First-principles data

GGA-PBEsol run on Cu-Co-Pt-Ni compound Cu3CoPt2Ni2 (space group No. 47) finished: computed band gap = 0.00 eV
r²SCAN+SOC run on Sc2Ta2BC2 (space group P1), on the lattice of Sc2Mo2BC2 finished: computed band gap = 0.00 eV
HSE run on Rb3CoH6 (space group Fm-3m), +2.4% biaxial strain in the (111) plane finished: computed band gap = 4.39 eV
GW (G₀W₀@r²SCAN) run on SO2 (space group No. 41) finished: computed band gap = 7.03 eV
HSE12 run on Pb3GeS2Se2 (space group No. 65) finished: computed band gap = 0.65 eV
PBEsol+DMFT run on technetium palladium oxide (TcPdO4) (space group No. 14), +1.5% biaxial strain in the (001) plane finished: computed band gap = 0.00 eV
HSE run on Al6PAs5 (space group No. 146), on the lattice of Ga6PAs5 finished: computed band gap = 2.45 eV
DD-RSH-CAM run on HfO2 (space group Pbcn), -0.75% uniaxial strain along [001] finished: computed band gap = 7.56 eV [experimental value: HfO2 (phase not stated): band gap 6.0 eV (gate oxide)]